Computed values

Task: estimate the DFT-LDA result for the (110) facet of CsTlClI [P4mm] (film 13.7 angstroms in thickness) (remark: doubtful: it includes the strain energy of another functional's geometry).
Answer: specific surface energy 0.1 J m-2

Task: estimate the r²SCAN result for the (001) facet of α-cristobalite SiO2 [P4_12_12] (film 5.3 angstroms in thickness).
Answer: specific surface energy 2.2 J m-2
Experimentally, SiO2 (amorphous) has a mean surface energy of 0.259 J/m² (296 K, surface enthalpy, dried precipitated silica gel, heat of solution calorimetry).